DFT results

| formula | space group | system | theory | remark | result |
|---|---|---|---|---|---|
| ferroelectric orthorhombic hafnium dioxide | - | interstitial H atom ($\mathrm{H_{i}}$), in the growth regime where the defect forms most readily | r²SCAN with HSE06 band edges | - | formation energy with Fermi level in mid gap 1.28 eV |
| luberoite (Pt$_5$Se$_4$) | - | (10$\bar{1}$) slab, top layer Se, then Pt, Se and Pt | r2SCAN | - | work function 5.46 eV |
| scheelite-type potassium metaperiodate | - | O vacancy (VO), chemical potentials set by the host's decomposition products | r²SCAN with HSE06 band edges | further charges may be stable | formation energy with Fermi level in mid gap 0.01 eV |
| Sr$_2$GaSiP | No. 11 | Cr on the Ga site (CrGa) | r²SCAN+rVV10 with HSE06 band edges | - | unpaired electrons (charge 0) 3; unpaired electrons (charge -1) 4 |
| magnesium palladium platinum oxide (MgPdPt$_2$O$_6$) | No. 65 | Pd on the Pt site (PdPt) | r²SCAN with HSE06 band edges | further charges may be stable | zero phonon line (hole capture at charge -1) 1.48 eV; relaxation energy (hole capture at charge -1) 0.23 eV; mean phonon energy (hole capture at charge -1) 49 meV; lower bound on the Huang Rhys factor (hole capture at charge -1) 4.7; classical barrier to nonradiative capture (hole capture at charge -1) 1.70 eV; emission peak if radiative (hole capture at charge -1) 1.25 eV |
| AgCd2GaSe4 | I-42m | self-trapped electron | r²SCAN+rVV10 | no self-trapped carrier was found | trapping energy 0.00 eV |
| cubic sodium tetraselenophosphate (100) surface | - | top layer 2 Se, then Na$_3$P, from the bulk band edges | r2SCAN | - | electron affinity 4.08 eV |
| ordered Hf$_{0.5}$Zr$_{0.5}$O$_2$ | No. 7 | La on the Hf site complexed with Sr on the Hf site (LaHf–SrHf), ordered mixed crystal | r2SCAN | the host may rearrange around La_Hf–Sr_Hf(-1) | transition level above valence band (0/-1) 0.35 eV; transition level above valence band (-1/-3) 0.58 eV |